Calculated properties

Crystal, Space group, Theory, Remark, ΔE_mix vs. Pm TaVSe5 and Pm NbVSe5 [meV atom⁻¹]
TaNbV2Se10, "Cm, #8", LDA, doubtful: it includes the strain energy of another functional's geometry, -0.146